Ti3Au4 (I4/mmm); DFT (r2SCAN); formation enthalpy: -0.48 eV/atom
orthorhombic AgCuNiSn(010) slab (Ama2), 8.9 Å thick film; DFT (PBEsol); workfunction: 4.45 eV
hexagonal Mg2Cu3Zn (P6_3/mmc), Al substitutional on Zn, 1/6 substitution; hybrid DFT (HSE06); substitution energy: -0.36 eV
monoclinic TiSnSSe3 (Pm), two-dimensional (2D) nanosheet, layer count 1; r²SCAN+D3(BJ); workfunction: 5.99 eV
tetragonal Y2RuNi (P4/mmm), Ca substitutional on Y, 1/16 substitution; DFT (PBEsol); DOS near E_F (about ±0.4 eV): 0.469 states/eV per atom
tetragonal YAl6 (P4/nbm); r²SCAN+D3(BJ); DOS near E_F (about ±0.4 eV): 0.265 states/eV per atom
RbMgAgTe2 (I-4m2), (100) surface, 9.0 Å film; SOGGA; CBM depth below vacuum: 2.74 eV
tetragonal ZrIn2 (I4_1/amd); DFT (r2SCAN); DOS near E_F (about ±0.4 eV): 0.369 states/eV per atom
SrMnRhGe2 (I-4m2); OFR2; net magnetic moment μ: 0.50 μ_B/atom
tetragonal Y2CuCo3Ge4 (P-4m2), neutral B interstitial, cell size N_atoms = 30; DFT (r2SCAN); DOS near E_F (about ±0.4 eV): 0.542 states/eV per atom; spin polarization P close to the Fermi level: -6.64 %; largest on-site spin moment: 1.503 Bohr magnetons
orthorhombic Ba3GeO(001) slab (Pnma), 7.4 Å thick film; DFT (PBEsol); ionization potential (IP): 1.87 eV
orthorhombic NiAg11Sn4 (Pmm2); OFR2; DOS near E_F (about ±0.4 eV): 0.339 states/eV per atom
Ba2Ag3InAl4 (P-4m2), neutral Ba vacancy, 30-atom cell; r²SCAN+SOC; DOS near E_F (about ±0.4 eV): 0.520 states/eV per atom
tetragonal Ti2Ge(101) slab (I4/mcm), 15.6 Å thick film; hybrid DFT (HSE06); workfunction: 3.60 eV
tetragonal Na2H4InO4Cl (P4/nmm); G0W0+BSE; electron–hole binding energy of the lowest direct excitonic state: 1.407 eV; optical gap (lowest bright exciton): 5.271 eV; RI at 589 nm (incl. excitons): 1.611
orthorhombic Ag2Au6Al (Immm); AM05 (remark: doubtful: it includes the strain energy of another functional's geometry); formation enthalpy: -0.13 eV/atom
orthorhombic CaAg2Ga(100) slab (Pnma), 11.6 Å thick film; DFT (PBEsol); workfunction: 2.82 eV
In3Al3Se2Te4 (Cm); r²SCAN+D3(BJ); mean atomic volume: 32.1 Å³ per atom
orthorhombic HfZr2Co4Si4 (Imm2); MACE-MPA-0 (machine-learned potential); bulk elastic modulus: 194 GPa
Mg2YAs2, (11-20)-oriented slab, ≈11-Å-thick layer, indices in the ordered crystal's lattice basis; HISS+SOC; workfunction: 3.27 eV
trigonal YGaN2 (P3m1); hybrid DFT (HSE06); mean atomic volume: 14.7 Å³ per atom
tetragonal Hf5MoSi4 (P4/m); PET-OMat-S (machine-learned potential); bulk elastic modulus: 157 GPa
D024 TiPt3 (P6_3/mmc), La substitutional on Ti (site 2 of 2), 1/8 substitution; hybrid DFT (HSE06); substitution energy: 0.97 eV
trigonal Y2RhZn6 (P-3m1); DFT (PBEsol); lowest optical-branch frequency at the BZ center (negative for an imaginary mode): 83.59 cm-1
tetragonal NbZnGa (P4/nmm); PET-OMAD-S (machine-learned potential); Voigt–Reuss–Hill shear modulus: 39.00 GPa; Hill-averaged Young's modulus: 106.7 GPa; second-order elastic constant C11: 221.6 GPa; second-order elastic constant C12: 123.3 GPa; second-order elastic constant C13: 69.31 GPa; second-order elastic constant C33: 249.0 GPa
CsCuZnSe2 (Cmme); DFT (PBEsol); bulk elastic modulus: 23 GPa
tetragonal Mg2Sc3Ag (P4/mmm); hybrid DFT (HSE06); bulk elastic modulus: 60 GPa
chalcopyrite ZnSnAs2, Fe substitutional on Sn, 1/10 substitution; hybrid DFT (HSE06) (remark: doubtful: the moment doesn't fit the electron count, so bands are partly filled on this k-mesh); calculated widest gap in the density of states around E_F: 0.633 eV; calculated HOMO-LUMO gap: 0.000 eV; net spin magnetisation per cell: 4.247 Bohr magnetons; largest on-site spin moment: 3.755 Bohr magnetons [experiment: undoped ZnSnAs2 (I-42d): band gap = 0.73 eV]
cubic Ta2VFe (Pm-3m); TM; DOS near E_F (about ±0.4 eV): 0.781 states/eV per atom
tetragonal LaIrSiN (P4/nmm), Sb substitutional on Ir, 1/8 substitution; r²SCAN+rVV10; substitution energy: 3.85 eV
monoclinic Rb2PdSSe (Cm); sX-LDA; calculated band-gap energy: 1.61 eV
WVS2Te2 (P-6m2), In substituting for V, 1 in 4; r²SCAN+D3(BJ); unit-cell edge length a: 3.452 Å; c lattice constant: 12.54 Å; doped-site bond distance d_avg, averaged over the 6 nearest neighbours: 2.609 Å; volumetric strain based on volume per atom: 1.598 %